DFT results

tetragonal RuGeSi (space group P4/nmm), (100) face, t_film = 10.2 Å by BLYP => near-Fermi-level density of states (DOS, window half-width ≈ 0.2 eV) 0.482 states/eV per atom
ZrTiSn (space group I4/mmm) by DFT-r2SCAN (remark: doubtful) => lowest Γ-point phonon frequency excluding acoustic modes (imaginary reported as negative) 87.90 cm^-1
monoclinic RuOs2Pd4 (space group C2/m) by DFT-PBEsol => bulk modulus B_0 269 GPa
orthorhombic MnCo3Ga2 (space group Cmmm), (010) face, t_film = 17.8 Å by PBEsol+DMFT => largest screened d-shell local moment in the paramagnetic phase 3.297 μ_B, instantaneous d-shell moment (maximum over sites) 3.503 μ_B
monoclinic Co2PtNi8 (space group C2/m), (100) face, t_film = 12.3 Å by DFT-HSE06 (remark: doubtful: it includes the strain energy of another functional's geometry) => surface energy γ 1.6 J/m^2
orthorhombic AgAlO2 (silver aluminate) (space group Pna2_1), Co_Ag defect, 1/8 substitution by r2SCAN+rVV10 (remark: doubtful: the moment doesn't fit the electron count, so bands are partly filled on this k-mesh) => total magnetization of the cell 2.963 μ_B, maximum local spin moment 2.557 μ_B
SrMgAuAg (space group R3m) by OFR2 => near-Fermi-level density of states (DOS, window half-width ≈ 0.4 eV) 0.439 states/eV per atom
tetragonal Au4Cu3 (space group I4/mmm) by DFT-HSE06 => near-Fermi-level density of states (DOS, window half-width ≈ 0.4 eV) 0.237 states/eV per atom
cubic Mg3CdS4 (space group P-43m) by PET-OMat-S (machine-learned potential) => Hill shear modulus 18.74 GPa, Young's modulus E in the Hill approximation 50.36 GPa, excess enthalpy over a mechanical mixture of F-43m CdS and F-43m MgS 1.084 meV/atom, Hill-averaged Poisson ratio 0.343, isotropic aggregate V_P 5.364 km s⁻¹, transverse sound velocity v_t of the polycrystalline aggregate 2.619 km s⁻¹
Ba3Cu6SiGe2 (space group C2/m) by DFT-HSE06 => near-Fermi-level density of states (DOS, window half-width ≈ 0.4 eV) 0.305 states/eV per atom, excess enthalpy over a mechanical mixture of R-3m BaCu2Si and R-3m BaCu2Ge 0.524 meV/atom
cubic Ti3Ga2N (space group P4_132), (001) face, t_film = 6.8 Å by DFT-r2SCAN => near-Fermi-level density of states (DOS, window half-width ≈ 0.2 eV) 0.659 states/eV per atom
monoclinic Cu2HfSe3 (space group P2_1/m) by DFT-PBEsol => onset of the high-absorption region (α ≥ 10/μm) 1.503 eV, reflectance at 589 nm 41.46 %, n at 589 nm 3.890, extinction coefficient k at 589 nm 1.634, n at 193 nm 1.998, extinction coefficient k at 193 nm 1.801
orthorhombic Cu4In4Se5S3 (space group Imm2) by DFT-r2SCAN => median energy of optical excitations 3.783 eV, excess enthalpy over a mechanical mixture of P-4m2 CuInS2 and P-4m2 CuInSe2 5.910 meV/atom
Sc6In2O (space group Fm-3m), neutral Sc vacancy, 36-atom cell, from the pure elements by DFT-HSE06 (remark: doubtful: it includes the strain energy of another functional's geometry) => formation energy 0.9 eV
CdSnTe2 (space group P4/mmm) by DFT-r2SCAN => volume 30 Å³/atom
monoclinic Rb2Te5 (space group C2/m), (110) face, t_film = 20.2 Å by DFT-HSE06 => surface energy γ 0.1 J/m^2